## In3Ni2Co2Hf [P-4m2, tetragonal]
DFT (r2SCAN) results
formation energy: -0.2 eV per atom

## Zn2GaPN4 [I-4]
optB88-vdW results
formation energy: -0.8 eV per atom